{"compound": "amorphous In-Ga-Zn oxide (In:Ga:Zn = 4:1:1)", "system": "O atom (bonded to 4 In; 3.49 Å from the defect) at interstitial H (charge -1; as a hydroxyl; nearest metals Zn at 2.5 Å, In at 2.5 Å, In at 2.7 Å, In at 2.8 Å and In at 3.0 Å)", "method": "r2SCAN", "remark": "such values missed their lab check; a learned potential made the glass; metals trap two of the electrons, and in HSE06 such forms are almost never as stable as charge +1; includes a lasting rearrangement of the glass", "quadrupole coupling C_Q of ¹⁷O [MHz]": 2.96, "field-gradient asymmetry η": 0.08}
{"compound": "indium zinc oxide (amorphous, 2 In per 1 Zn)", "system": "O atom (bonded to 3 In and 2 Zn; 2.76 Å from the defect) at an O vacancy holding one H (charge +1; as H on metal; the missing O was bonded to 3 In; nearest metals In at 2.0 Å, In at 2.3 Å, In at 2.4 Å, In at 3.1 Å and In at 3.2 Å)", "method": "r2SCAN", "remark": "such values missed their lab check; a learned potential made the glass; the structure isn't a minimum in HSE06; the sign means little, as η is near 1", "quadrupole coupling C_Q of ¹⁷O [MHz]": -1.57, "field-gradient asymmetry η": 0.91}